DFT results

We ran LAK on r2SCAN geometries on a Ga atom (bonded to 5 O; 3.83 Å from the defect) at interstitial H (charge +1; as a hydroxyl; nearest metals Ga at 2.3 Å, Ga at 2.5 Å, Zn at 2.6 Å, Ga at 2.6 Å and Zn at 3.1 Å) in Ga-Zn-O in the amorphous phase (Ga:Zn at. ratio 5:1) (remark: such values missed their lab check; a learned potential made the glass) and found that its C_Q (e²qQ/h) of ⁷¹Ga is -11.3 MHz.

When a Ga atom (bonded to 3 O and 1 H; to 4 O without the defect; 1.68 Å from the defect) at an O vacancy holding two H (charge 0; as two H on metals; the missing O was bonded to 3 Ga; nearest metals Ga at 1.9 Å, Ga at 2.0 Å, Ga at 2.1 Å, Ga at 3.7 Å and Ga at 3.9 Å) in In-Ga-O in the amorphous phase (In:Ga at. ratio 1:5) is calculated with LAK on r2SCAN geometries (remark: such values missed their lab check; a learned potential made the glass), the C_Q (e²qQ/h) of ⁷¹Ga is -23.7 MHz.